DFT results

- B2 YAu: PBE stiffness matrix element C44 34.73 GPa, ν<sub>H</sub> 0.328, longitudinal acoustic velocity (polycrystalline average) 3.603 km/s, polycrystalline transverse sound velocity 1.825 km/s, θ<sub>D</sub> from elastic constants 212.9 K
- TaSi<sub>3</sub>C<sub>2</sub>Ge<sub>2</sub> (P3m1): PET-MAD-S 1.6 (machine-learned potential) stiffness matrix element C44 43.19 GPa
- MnFePd<sub>3</sub>Ni<sub>3</sub> (P4mm): MACE-MPA-0 (machine-learned potential) stiffness matrix element C44 105.9 GPa
- Li<sub>2</sub>AgIn (F-43m): PBEsol stiffness matrix element C44 41.26 GPa, ν<sub>H</sub> 0.317
- AgZn<sub>2</sub>InS<sub>4</sub> (I-42m): SevenNet-0 (machine-learned potential) stiffness matrix element C44 27.87 GPa, ν<sub>H</sub> 0.346, longitudinal acoustic velocity (polycrystalline average) 4.439 km/s, polycrystalline transverse sound velocity 2.155 km/s, θ<sub>D</sub> from elastic constants 254.9 K
- InAl<sub>2</sub>Bi<sub>3</sub> (P3m1), with the lattice vectors of InAl<sub>2</sub>Sb<sub>3</sub>: PET-OMat-S (machine-learned potential) stiffness matrix element C44 14.73 GPa, ν<sub>H</sub> 0.369
- GaAlSb2 (P-4m2): CHGNet 0.3.0 (machine-learned potential) stiffness matrix element C44 8.18 GPa, ν<sub>H</sub> 0.436, empirically estimated Vickers hardness 0.851 GPa, longitudinal acoustic velocity (polycrystalline average) 3.248 km/s, polycrystalline transverse sound velocity 1.091 km/s, θ<sub>D</sub> from elastic constants 119.2 K [measured: Al0.5Ga0.5Sb (alloy, F-43m): Knoop hardness 335 kgf/mm², or 3.29 GPa (polycrystal)]
- InAu<sub>2</sub>Sb<sub>3</sub> (P3m1): PET-OMAD-S (machine-learned potential) stiffness matrix element C44 2.54 GPa
- NbW2CN2 (P-6m2): PET-OMAD-S (machine-learned potential) stiffness matrix element C44 209.4 GPa, ν<sub>H</sub> 0.255, longitudinal acoustic velocity (polycrystalline average) 6.801 km/s, polycrystalline transverse sound velocity 3.901 km/s, θ<sub>D</sub> from elastic constants 592.0 K
- CoNiSi<sub>2</sub>As<sub>2</sub> (R3m): PET-OMat-S (machine-learned potential) (remark: doubtful: it relaxed to a cell whose proportions differ from the given one's by over 8%) stiffness matrix element C44 19.25 GPa
- SbNiO<sub>3</sub> (R-3c): MACE-MPA-0 (machine-learned potential) (remark: doubtful: it relaxed to a cell whose proportions differ from the given one's by over 8%) stiffness matrix element C44 57.81 GPa, ν<sub>H</sub> 0.331, longitudinal acoustic velocity (polycrystalline average) 5.890 km/s, polycrystalline transverse sound velocity 2.962 km/s, θ<sub>D</sub> from elastic constants 431.2 K
- Ag<sub>2</sub>CuAl (P4/mmm): MACE-MPA-0 (machine-learned potential) stiffness matrix element C44 50.19 GPa, ν<sub>H</sub> 0.349, longitudinal acoustic velocity (polycrystalline average) 4.221 km/s, polycrystalline transverse sound velocity 2.031 km/s, θ<sub>D</sub> from elastic constants 272.2 K